First-principles data

| compound | system | method | remark | result |
|---|---|---|---|---|
| Ge-doped polar orthorhombic (Pca2_1) Hf0.5Zr0.5O2 with Ge on 3.12% of the cation sites and uncompensated vacancies on 3.12% of the O sites | stress-free, one quasi-random Zr16Hf15GeO62 cell, uniform polarization reversal through the tetragonal structure | r2SCAN | not checked against measurements | switching barrier 48.1 meV per formula unit; energy of the reversed state relative to the start, with the dopants left in place 27.7 meV per formula unit; spontaneous polarization (half the charge switched along c) 46.2 μC/cm² |
| polar orthorhombic (Pca21) HfO2 with Ce on 9.38% of the cation sites | stress-free, one quasi-random Hf29Ce3O64 cell, uniform polarization reversal through the tetragonal structure | HSE06 on r2SCAN+rVV10 geometries | not checked against measurements | switching barrier 59.2 meV per formula unit |
| Hf0.5Zr0.5O2 (polar orthorhombic Pca2₁) doped with Ga on 6.25% of the cation sublattice and charge-balanced by vacancies on 1.56% of O sites | (111) film at +1% biaxial strain, one quasi-random Hf15Zr15Ga2O63 cell, uniform polarization reversal with the polar and spacer layers swapping roles | r2SCAN+rVV10 | not checked against measurements | switching barrier 42.1 meV per formula unit; energy of the reversed state relative to the start, with the dopants left in place 24.2 meV per formula unit; spontaneous polarization (half the charge switched along c) 42.7 μC/cm²; spontaneous polarization (normal to the film) 24.6 μC/cm² |
| wurtzite GaN co-doped with Mg (8.33% of cation sites) and Zr (8.33% of cation sites) | stress-free, one quasi-random Ga40Mg4Zr4N48 cell, uniform polarization reversal through the layered hexagonal structure | PBEsol | not checked against measurements | switching barrier 319.8 meV per formula unit; energy of the reversed state relative to the start, with the dopants left in place 3.0 meV per formula unit; spontaneous polarization (half the charge switched along c) 125.7 μC/cm² |
| orthorhombic Pca2_1 HfO2 with La and Y on 6.25% and 6.25% of the cation sites and compensating V_O on 3.12% of the O sites | stress-free, one quasi-random Hf28La2Y2O62 cell, uniform polarization reversal with oxygen crossing the cation planes, through Pbcm | PBEsol | not checked against measurements | switching barrier 163.5 meV per formula unit; energy of the reversed state relative to the start, with the dopants left in place -1.2 meV per formula unit; spontaneous polarization (half the charge switched along c) 71.0 μC/cm² |
| polar orthorhombic (Pca21) Hf0.5Zr0.5O2 with Al on 12.5% of the cation sites and Ta on 12.5% of the cation sites | stress-free, one quasi-random Hf12Zr12Al4Ta4O64 cell, uniform polarization reversal with oxygen crossing the cation planes, through Pbcm | PBEsol | not checked against measurements | switching barrier 142.7 meV per formula unit; energy of the reversed state relative to the start, with the dopants left in place 2.8 meV per formula unit; spontaneous polarization (half the charge switched along c) 80.6 μC/cm² |
| w-AlN with mutually compensating cation and nitrogen vacancies (2.08% and 2.08% of the respective sublattices) | stress-free, Al47N47 cell, lowest unconstrained path found for polarization reversal in 48 formula units | HSE06 on r2SCAN+rVV10 geometries | not checked against measurements | switching barrier 72.5 meV per formula unit |
| wurtzite-type AlN with yttrium substituted on 16.7% of the cation sites | (0001) film at +2% biaxial strain, one quasi-random Al40Y8N48 cell, lowest unconstrained path found for polarization reversal in 48 formula units | LDA | not checked against measurements | switching barrier 58.4 meV per formula unit |
| polar orthorhombic (Pca21) ZrO2 with La on 6.25% of the cation sites, Ce on 3.12% of the cation sites and compensating vacancies on 1.56% of the O sites | stress-free, one quasi-random Zr29La2CeO63 cell, lowest unconstrained path found for polarization reversal in 32 formula units | HSE06 on r2SCAN+rVV10 geometries | not checked against measurements; the saddle is unconfirmed | switching barrier 25.6 meV per formula unit |
| wurtzite-type AlN with lutetium substituted on 16.7% of the cation sites | (0001) film at +3% biaxial strain, one quasi-random Al40Lu8N48 cell, lowest unconstrained path found for polarization reversal in 48 formula units | LDA | not checked against measurements | switching barrier 60.9 meV per formula unit |
| polar Pca2₁ phase of Hf0.5Zr0.5O2 with 6.25 cat.% Ti | (111) film at -2% biaxial strain, one quasi-random Hf15Zr15Ti2O64 cell, uniform polarization reversal with the polar and spacer layers swapping roles | r2SCAN+rVV10 | not checked against measurements | switching barrier 47.7 meV per formula unit; energy of the reversed state relative to the start, with the dopants left in place -0.3 meV per formula unit; spontaneous polarization (half the charge switched along c) 58.7 μC/cm²; spontaneous polarization (normal to the film) 35.0 μC/cm² |
| polar Pca2₁ phase of HfO2 with 6.25 cat.% Ti | (111) film at -1% biaxial strain, one quasi-random Hf30Ti2O64 cell, uniform polarization reversal through the tetragonal structure | LDA | not checked against measurements; the tetragonal structure is distorted | switching barrier 80.2 meV per formula unit; energy of the reversed state relative to the start, with the dopants left in place 0.3 meV per formula unit; spontaneous polarization (half the charge switched along c) 59.7 μC/cm² |
| wurtzite GaN co-doped with Ca (8.33% of cation sites) and Ta (4.17% of cation sites) | stress-free, one quasi-random Ga42Ca4Ta2N48 cell, lowest unconstrained path found for polarization reversal in 48 formula units | HSE06 on r2SCAN+rVV10 geometries | not checked against measurements | switching barrier 88.7 meV per formula unit |
| polar orthorhombic (Pca21) ZrO2 with Gd on 3.12% of the cation sites, Ga on 3.12% of the cation sites and compensating vacancies on 1.56% of the O sites | stress-free, one quasi-random Zr30GdGaO63 cell, uniform polarization reversal with the polar and spacer layers swapping roles | PBEsol | not checked against measurements | switching barrier 28.5 meV per formula unit; energy of the reversed state relative to the start, with the dopants left in place 12.5 meV per formula unit; spontaneous polarization (half the charge switched along c) 48.2 μC/cm² |
| wurtzite GaN with Li on 4.17% of the cation sites and Zr on 8.33% of the cation sites | stress-free, one quasi-random Ga42Zr4Li2N48 cell, lowest unconstrained path found for polarization reversal in 48 formula units | r2SCAN | not checked against measurements | switching barrier 89.1 meV per formula unit |
| polar orthorhombic (Pca21) ZrO2 with In on 3.12% of the cation sites and Ta on 3.12% of the cation sites | stress-free, one quasi-random Zr30InTaO64 cell, uniform polarization reversal through the tetragonal structure | r2SCAN+rVV10 | not checked against measurements | switching barrier 41.9 meV per formula unit; energy of the reversed state relative to the start, with the dopants left in place -0.8 meV per formula unit; spontaneous polarization (half the charge switched along c) 53.5 μC/cm² |
| Hf0.5Zr0.5O2 (polar orthorhombic Pca2₁) doped with Mg on 3.12% of the cation sublattice and charge-balanced by vacancies on 1.56% of O sites | (111) film at +2% biaxial strain, one quasi-random Zr16Hf15MgO63 cell, lowest unconstrained path found for polarization reversal in 32 formula units | HSE06 on r2SCAN+rVV10 geometries | not checked against measurements; the saddle is unconfirmed | switching barrier 22.8 meV per formula unit |
| polar o-phase of Hf0.5Zr0.5O2 (Pca2₁) | (111) film at -2% biaxial strain, one quasi-random Hf16Zr16O64 cell, uniform polarization reversal with the polar and spacer layers swapping roles | r2SCAN+rVV10 | not checked against measurements | switching barrier 49.1 meV per formula unit; spontaneous polarization (half the charge switched along c) 57.6 μC/cm²; spontaneous polarization (normal to the film) 34.4 μC/cm² |
| wurtzite-type Ga0.75Sc0.25N with boron substituted on 16.7% of the cation sites | stress-free, one quasi-random Ga28Sc12B8N48 cell, uniform polarization reversal through the layered hexagonal structure | r2SCAN+rVV10 | not checked against measurements | switching barrier 236.1 meV per formula unit; energy of the reversed state relative to the start, with the dopants left in place -15.1 meV per formula unit |
| HfO2 (polar orthorhombic Pca2₁) doped with Mg on 3.12% of the cation sublattice and charge-balanced by vacancies on 1.56% of O sites | (111) film at +3% biaxial strain, one quasi-random Hf31MgO63 cell, uniform polarization reversal with the polar and spacer layers swapping roles | LDA | not checked against measurements; another path to the same state is lower | switching barrier 80.0 meV per formula unit |
| wurtzite-type AlN with scandium substituted on 16.7% of the cation sites | (0001) film at 0% biaxial strain, one quasi-random Al40Sc8N48 cell, uniform polarization reversal through the layered hexagonal structure | r2SCAN | not checked against measurements | switching barrier 337.5 meV per formula unit; energy of the reversed state relative to the start, with the dopants left in place 1.1 meV per formula unit |
| HfO2 (polar orthorhombic Pca2₁) doped with Fe on 12.5% of the cation sublattice and charge-balanced by vacancies on 3.12% of O sites | stress-free, one quasi-random Hf28Fe4O62 cell, lowest unconstrained path found for polarization reversal in 32 formula units | r2SCAN+rVV10 | not checked against measurements; the saddle is unconfirmed | switching barrier 68.2 meV per formula unit |
| polar orthorhombic (Pca21) HfO2 with La on 12.5% of the cation sites and Ta on 12.5% of the cation sites | stress-free, one quasi-random Hf24La4Ta4O64 cell, uniform polarization reversal with oxygen crossing the cation planes, through Pbcm | LDA | not checked against measurements; the polar phase is strongly distorted | switching barrier 126.0 meV per formula unit; energy of the reversed state relative to the start, with the dopants left in place 4.4 meV per formula unit; spontaneous polarization (half the charge switched along c) 68.6 μC/cm² |
| polar Pca2₁ phase of ZrO2 with 6.25 cat.% Ge | (001) film at 0% biaxial strain, one quasi-random Zr30Ge2O64 cell, uniform polarization reversal with oxygen crossing the cation planes, through Pbcm | r2SCAN+rVV10 | not checked against measurements | switching barrier 150.7 meV per formula unit; energy of the reversed state relative to the start, with the dopants left in place 0.3 meV per formula unit; spontaneous polarization (half the charge switched along c) 77.2 μC/cm² |